DFT results

Q: What does DFT-PBEsol give for a Sn-on-In substitution in Sc10In3Te3 in #189 (1/6 substitution)?
A: The density of states within about 0.4 eV of the Fermi level is 0.846 states/eV per atom.

Task: estimate the GAM result for the (11-20) surface of HfTiNi2Si2 in #160 (film 4.0 angstroms in thickness).
Answer: ionization potential 3.99 eV

Q: What does rVV10 give for a 2D slab of Hf3S3Se2Te in #146 (number of layers: 1)?
A: The formation energy is -1.30 eV per atom.

Q: What does PET-OMat-S (machine-learned potential) give for an In-on-Ca substitution in orthorhombic CaTiO3 (1/8 substitution)?
A: The substitution energy is 4.52 eV.